Simulation summary

Task: estimate the r²SCAN+rVV10 result for Ru3 supported on trimethylsilylated α-cristobalite SiO2(101) with OSiMe3 and OH surface densities of 2.4 and 2.4 nm⁻², respectively (energetically preferred 3D or upright adsorption geometry) (remark: may include a change of the surface itself; an atom lies within the surface).
Answer: closest Ru···Ru contact within the cluster 2.28 Å, shortest interatomic distance to H in the surface 2.13 Å, Bader charge transfer from the cluster to the support (positive when the cluster loses electrons) 0.20 e, sum of the Hirshfeld spin moments of the cluster atoms 5.7 μ_B and cluster–support adhesion energy, E_adh (gas-phase cluster fixed in the adsorbed geometry as reference, positive for binding) 1.85 eV